{"formula": "CuMg₃₀MnO₃₂", "sg": "P4/mmm", "xc": "r²SCAN+U", "enthalpy of formation [eV/atom]": -2.9}
{"formula": "MgPdTeO6", "sg": "P42nm", "xc": "r2SCAN", "high-frequency dielectric constant ε_∞ (r2SCAN)": 6.59}
{"formula": "Cd₂Zn₂PSeSBr", "sg": "Pc", "xc": "DD-r²SCANH with spin-orbit coupling", "DD-r2SCANH minimum direct gap minus fundamental gap [eV]": 0.00}
{"formula": "antifluorite Mg₂Sn", "xc": "HSE06", "remark": "without spin-orbit coupling", "calculated electronic band gap [eV]": 0.2, "lab value": "band gap = 0.21 eV (antifluorite, 298 K)"}
{"formula": "SrAu₂Zn₉", "sg": "I4₁/amd", "xc": "r2SCAN", "K_0 [GPa]": 90}
{"formula": "Sc₃IrIn₅", "sg": "P6̄2m", "xc": "r2SCAN", "net magnetization [Bohr magnetons per atom]": 0.0}
{"formula": "RhPdCu₂ZnAl₃", "sg": "P4mm", "xc": "r2SCAN", "net magnetization [Bohr magnetons per atom]": 0.0}
{"formula": "BaYCuS₃", "sg": "Cmcm", "xc": "DD-r²SCANH with spin-orbit coupling", "DD-r2SCANH minimum direct gap minus fundamental gap [eV]": 0.23}
{"formula": "Ta10Ge6Si", "sg": "P-31m", "case": "(0001) surface", "xc": "r2SCAN", "E_vac − E_F [eV]": 4.0}
{"formula": "HfMoSi", "sg": "Pnma", "xc": "r2SCAN", "net magnetization [Bohr magnetons per atom]": 0.0}
{"formula": "Li3Nb2V5Pd4", "sg": "Pmma", "xc": "r2SCAN", "enthalpy of formation [eV/atom]": -0.2}
{"formula": "Zr15Ag2Hg2Sb", "sg": "R-3c", "case": "(0001) surface", "xc": "r²SCAN+rVV10", "surface energy γ [J/m2]": 1.9}